Computed values

Calculations on a (10-10)-oriented surface of hexagonal nickel(II) telluride (10.3 Å film) with DFT (PBEsol) yield an E_surf of 0.6 J/m².
With HSE03, we obtain for a sheet of O1-NiO2 in P-3m1 (1 layer) an E_vac − E_VBM of 9.6 eV.